Computed values

r2SCAN meta-GGA run on molybdenum (Mo) [#229], slip by 1/2[1-11] on the (110) plane, ε∥ = −2% (biaxial, in-plane, tension positive) finished: magnitude of the slip displacement vector = 2.674 Å
r2SCAN meta-GGA run on tin (Sn) [#141], slip along [001] on the (110) plane finished: magnitude of the slip displacement vector = 3.188 Å
r2SCAN meta-GGA run on NbC [Fm-3m], slip by 1/2[1-10] on (110) finished: magnitude of the slip displacement vector = 3.169 Å
r2SCAN meta-GGA run on boron nitride (BN) [#186], slip by 1/3[-12-10] on the (10-10) plane, slip between atomic layers separated by 1.47 Å finished: magnitude of the slip displacement vector = 2.544 Å
r2SCAN meta-GGA run on gallium arsenide (GaAs) [#216], slip by 1/6[11-2] on the (111) plane, glide-set slip finished: magnitude of the slip displacement vector = 2.314 Å
r2SCAN meta-GGA run on Ge [Fd-3m], slip by 1/6[11-2] on (111), in the glide set, with 10×10²⁰ free holes per cm³ finished: magnitude of the slip displacement vector = 2.318 Å
r2SCAN meta-GGA run on rhenium (Re) [#194], slip by 1/3[1-100] on the (0001) plane finished: magnitude of the slip displacement vector = 1.593 Å
r2SCAN meta-GGA run on ZnSe [F-43m], slip by 1/6[11-2] on (111), in the glide set, under 2% tensile biaxial strain in the plane finished: magnitude of the slip displacement vector = 2.360 Å
r2SCAN meta-GGA run on gallium antimonide (GaSb) [#216], slip by 1/6[11-2] on the (111) plane, glide-set slip finished: magnitude of the slip displacement vector = 2.504 Å
r2SCAN meta-GGA run on indium arsenide (InAs) [#216], slip by 1/2[1-10] on the (111) plane, shuffle set, p = 2×10²⁰ cm⁻³ finished: magnitude of the slip displacement vector = 4.320 Å
r2SCAN meta-GGA run on Ga2O3 [C2/m], slip by [010] on (100), between atomic planes 1.82 Å apart, axes b < c < a finished: magnitude of the slip displacement vector = 3.040 Å
r2SCAN meta-GGA run on beryllium telluride (BeTe) [#216], slip by 1/2[110] on the (001) plane, slip between atomic layers separated by 1.42 Å finished: magnitude of the slip displacement vector = 4.001 Å
r2SCAN meta-GGA run on Cd [P63/mmc], slip by 1/3[-12-10] on (10-11) finished: magnitude of the slip displacement vector = 2.962 Å
r2SCAN meta-GGA run on indium phosphide (InP) [#216], slip by 1/2[1-10] on the (111) plane, shuffle set, p = 2×10²⁰ cm⁻³ finished: magnitude of the slip displacement vector = 4.177 Å
r2SCAN meta-GGA run on ruthenium monosilicide (RuSi) [#221], slip along [001] on the (100) plane finished: magnitude of the slip displacement vector = 2.914 Å
r2SCAN meta-GGA run on titanium carbide (TiC) [#225], slip by 1/2[1-10] on the (110) plane, 2% in-plane biaxial tension (strain) finished: magnitude of the slip displacement vector = 3.121 Å
r2SCAN meta-GGA run on zirconium nitride (ZrN) [#225], slip by 1/2[1-10] on the (110) plane finished: magnitude of the slip displacement vector = 3.243 Å
r2SCAN meta-GGA run on nickel disilicide (NiSi2) [#225], slip along [100] on the (001) plane, cut at d = 1.31 Å, normal strain ε⊥ = −3% (tension positive), with the work term of the constant normal stress included finished: magnitude of the slip displacement vector = 5.386 Å
r2SCAN meta-GGA run on ruthenium (Ru) [#225], slip by 1/6[11-2] on the (111) plane, εzz = −3% (z ∥ plane normal), enthalpy at the corresponding fixed σzz finished: magnitude of the slip displacement vector = 1.546 Å
r2SCAN meta-GGA run on NiGa [#221], slip along [001] on the (100) plane finished: magnitude of the slip displacement vector = 2.878 Å
r2SCAN meta-GGA run on cadmium sulfide (CdS) [#186], slip by 1/3[1-100] on the (0001) plane, glide set, ε⊥ = +3% (tension positive), work against the corresponding fixed normal stress included finished: magnitude of the slip displacement vector = 2.404 Å
r2SCAN meta-GGA run on gold (Au) [#225], slip by 1/6[11-2] on the (111) plane, 2% in-plane biaxial tension (strain) finished: magnitude of the slip displacement vector = 1.718 Å
r2SCAN meta-GGA run on cadmium telluride (CdTe) [#216], slip by 1/6[11-2] on the (111) plane, glide set, p = 10×10²⁰ cm⁻³ finished: magnitude of the slip displacement vector = 2.677 Å
r2SCAN meta-GGA run on tantalum carbide (TaC) [#225], slip by 1/6[-1-12] on the (111) plane finished: magnitude of the slip displacement vector = 1.822 Å